Calculated properties

| formula | symmetry | system | measured | functional | remark | result |
|---|---|---|---|---|---|---|
| TiHfCN | P4/mmm | under +0.5% of biaxial strain in the (001) plane (on the ordered crystal's own axes) | - | DFT-PBE | - | density of states within about 0.4 eV of the Fermi level 0.287 states/eV per atom |
| BaMg2Bi2 | P-3m1 | Sn substituting for Bi, 8.33% Sn | - | DFT-r2SCAN | - | lattice constant a 4.872 Å; lattice constant c 8.291 Å; mean distance from the doped site to its 4 nearest neighbours 2.893 Å; change in volume per atom -0.244 % |
| AgGeSc | P31m, No. 157 | point defect Ag_{Ge}^0 (next to 3 Ag and 6 Sc), simulation box of 27 atoms | - | DFT-PBEsol | - | density of states within about 0.4 eV of the Fermi level 0.407 states/eV per atom |
| ditantalum carbide | - | film with its surfaces parallel to the (10-10) planes, thickness ≈ 11 Å | - | DFT-PBE | - | work function 3.64 eV |
| KLiNb2O6 | R3, No. 146 | - | - | DFT-r2SCAN | - | density 4.338 g/cm³; mean distance to the nearest neighbour 1.977 Å; lattice constant a 5.565 Å; lattice constant c 14.04 Å; mean distance from Nb to its 6 nearest neighbours 2.012 Å |
| InGaSb2 | Cm | (010) surface, 5.8 Å film | - | MACE-MPA-0 (machine-learned potential) | - | surface energy 0.19 J/m² |
| C3Ge2Si5 | C2, No. 5 | - | - | DFT-PBEsol | - | lowest optical phonon at the zone centre (negative if imaginary) 164.6 cm⁻¹ |
| Bi2La | Cmce, No. 64 | - | - | PET-MAD-S 1.6 (machine-learned potential) | - | volume 33.1 Å³ per atom |
| MgZnO2 | R3m | Ni substituting for Zn, 1 in 7 | - | DFT (LDA) | - | net spin moment of the cell 2.019 μB; largest spin moment on one atom 1.497 μB |
| ZrNbN2 | P-3m1 | neutral N vacancy (next to 6 Zr), 32-atom cell, from the pure elements | - | DFT-PBE | - | formation energy 3.39 eV |
| Mg3CdHg2Zn2Te8 | C2 | - | - | DFT-PBE | - | mean electron effective mass 0.09 electron masses |
| lead hafnium oxide | Pbam, No. 55 | point defect In_{Pb} (4-fold site), 1 out of 8 | - | DFT-PBE | doubtful: it includes the strain energy of another functional's geometry | substitution energy 0.92 eV |
| indium(II) selenide | - | freestanding sheet | - | PBE0@PBE | - | ionization potential 6.81 eV |
| gamma-MoC | P-6m2 | (11-20) surface, 8.8 Å film | - | DFT-PBE | - | density of states within about 0.2 eV of the Fermi level 0.473 states/eV per atom |
| (11-20) ordered Cs0.25K0.75Cl surface | R-3m, No. 166 | slab thickness = 9.2 Å | - | DFT-PBE | - | surface energy 0.21 J/m² |
| As4Ga2In3P | Cm, No. 8 | point defect V_{As}^0 (next to 3 Ga and 1 In), simulation box of 30 atoms | - | DFT-HSE06 | doubtful | net spin moment of the cell 0.497 μB; largest spin moment on one atom 0.078 μB |
| (10-10) BaNaP surface | P-62m, No. 189 | slab thickness = 20.4 Å | - | MACE-MPA-0+D3(BJ) (machine-learned potential) | - | surface energy 0.81 J/m² |
| hexagonal Li3P | P63/mmc | (10-10) surface, 7.3 Å film | - | DFT-PBEsol | - | ionization potential 3.75 eV |
| TaVRu2 | P4/mmm | - | - | DFT-PBE | - | density of states within about 0.2 eV of the Fermi level 0.972 states/eV per atom; mean Fermi velocity 3.512 10⁵ m/s |
| Al2Ni | - | film with its surfaces parallel to the (001) planes, ~12 Å slab cut parallel to the {001} planes of the tetragonal parent structure | - | DFT-PBE | - | lattice constant a 3.165 Å; lattice constant b 3.216 Å; mean distance to the nearest neighbour 2.563 Å; height between the outermost atoms 10.74 Å |
| Al4Ga3Tl | R-3m, No. 166 | - | - | DFT-PBEsol | - | volume 18.4 Å³ per atom |
| galena (PbS) | Fm-3m | (001) surface, 15.1 Å film | PbS (Fm-3m): ionisation energy 5 eV (photoemission threshold) | DFT-PBE | - | ionization potential 4.40 eV |
| Cu2InAl3 | Fmm2 | (110) surface, 6.6 Å film | - | PET-OMat-S (machine-learned potential) | - | surface energy 0.86 J/m² |
| zinc-blende GaAs | F-43m | (110) surface, 16.1 Å film | surface energy 0.86 J/m² (zinc-blende, (110) face) | rev-vdW-DF2 | doubtful: it includes the strain energy of another functional's geometry | surface energy 0.74 J/m² |
| boron nitride | P-6m2, No. 187 | - | BN (hexagonal, P63/mmc): formation enthalpy -60.2 kcal/mol (298 K, fluorine combustion calorimetry) | r²SCAN+rVV10 | doubtful: it includes the strain energy of another functional's geometry | formation energy -1.45 eV per atom |
| (110) AlCoCu surface | F-43m, No. 216 | slab thickness = 5.8 Å | - | DFT-PBEsol | doubtful | work function 4.58 eV |
| tetragonal strontium dicarbide | I4/mmm, No. 139 | point defect La_{Sr}, 1 out of 8 | - | rVV10 | - | substitution energy -0.23 eV |
| Ga4NiZn | C2/m, No. 12 | - | - | DFT (LDA) | - | calculated band gap 0.00 eV |
| C4Hf7N4Ti | Pmm2, No. 25 | point defect Zr_{Hf} (site 5 of 5), 1 out of 14 | - | TPSS | - | density of states within about 0.4 eV of the Fermi level 0.194 states/eV per atom |
| Ga2AlSb3 | Cm | neutral Sb vacancy (next to 1 Al and 3 Ga), 30-atom cell | - | DFT-r2SCAN | - | mean outward shift of the defect site's first shell of neighbours -0.289 Å; largest shift of a host atom 0.790 Å |
| C2GeSi4Sn | Cm, No. 8 | - | - | rev-vdW-DF2 | - | calculated band gap 0.00 eV |
| AlN | Fm-3m | (110) surface, 4.3 Å film | - | MEAM (force field) | - | surface energy 2.81 J/m² |